Computed values

compound & symmetry & system & functional & remark & result \\
\hline
Ba2Ru7O18 & #2 & Ru-site Sn (site 4 of 4), 1 in 7 & GGA-PBEsol & - & density of states within about 0.4 eV of the Fermi level 0.572 states/eV per atom; spin polarisation near the Fermi level -1.87 %; net spin moment of the cell 0.723 μB; largest spin moment on one atom 0.455 μB \\
Fe2B2O5 & #2 & neutral antisite Fe on the B sublattice (site 1 of 2), 36-atom cell & GGA-PBEsol & - & density of states within about 0.4 eV of the Fermi level 0.346 states/eV per atom; spin polarisation near the Fermi level -81.89 %; net spin moment of the cell 37 μB; largest spin moment on one atom 3.578 μB \\
AgSbS2 & #99 & (100) surface, 11.0 Å film & r2SCAN meta-GGA & - & surface energy 0.1 J/m² \\
Hf3AuN & #166 & - & r2SCAN meta-GGA & - & lattice constant a 6.201 Å; lattice constant c 7.598 Å \\
RbHI2 & #140 & - & vdW-DF-cx & - & formation energy -1.2 eV per atom \\
Ga3BN3P & #156 & (11-20) surface, 7.9 Å film & r²SCAN+rVV10 & doubtful: it includes the strain energy of another functional's geometry & surface energy 1.7 J/m² \\
Co6AgCu7 & Amm2 & Pt substituting for Co (site 3 of 6), 8.33% Pt & BEEF-vdW & - & density of states within about 0.4 eV of the Fermi level 0.775 states/eV per atom; spin polarisation near the Fermi level -58.47 %; net spin moment of the cell 17.39 μB; largest spin moment on one atom 1.622 μB \\
Mg2CuTeO6 & P1 & neutral O vacancy (site 1 of 6), 30-atom cell & PBEsol0 & - & computed gap between filled and empty levels 2.991 eV; net spin moment of the cell 3 μB; largest spin moment on one atom 0.773 μB \\